Computed values

1. MnFe2Sn in Fm-3m: PBEsol (remark: not the ground state) density ρ 9.367 g/cm^3, mean nearest-neighbour distance 2.542 Å, a 5.871 Å, average Sn-site bond length (8 nearest neighbors) 2.542 Å
2. NbZr2 in P6/mmm, lattice parameters set to HfZr2 values: r²SCAN mean nearest-neighbour distance 2.970 Å, average Nb-site bond length (14 nearest neighbors) 3.264 Å